Computed values

Task: estimate the optB88-vdW result for half-Heusler LuNiSb (space group F-43m).
Answer: calculated E_g 0.2 eV

Task: estimate the PBE result for CoAl(10-10) surface (space group P6_3/mmc) (9.3 Å film).
Answer: calculated E_g 0.0 eV
In experiments on bulk CoAl (Pm-3m), the band gap is 0 eV (metallic, no gap).

Q: What does PBE give for ordered Si0.5Ge0.5O2(100) surface (space group P-42_1m) (6.5 Å film)?
A: The calculated E_g is 2.9 eV.

Task: estimate the HSEsol result for TiGeO4(010) surface (space group Cmmm) (9.8 Å film).
Answer: calculated E_g 2.3 eV

Task: estimate the PBEsol result for the (001) surface of rock-salt LaSb (space group Fm-3m) (9.7 Å film).
Answer: calculated E_g 0.0 eV
Measurements on bulk LaSb (NaCl type, Fm-3m) find a band gap of 0 eV (a metal, no gap).

Task: estimate the PBE result for Nb4V2C3(110) surface (space group C2/m) (6.0 Å film).
Answer: calculated E_g 0.0 eV

Task: estimate the r2SCAN result for ordered Ta0.5Nb0.5WO4(010) surface (space group Cmm2) (3.5 Å film) (remark: doubtful: the gap is so narrow that the bands may be crossed or inverted).
Answer: calculated E_g 0.1 eV

Q: What does LDA give for Cr2In(101) surface (space group I4/mmm) (8.6 Å film)?
A: The calculated E_g is 0.0 eV.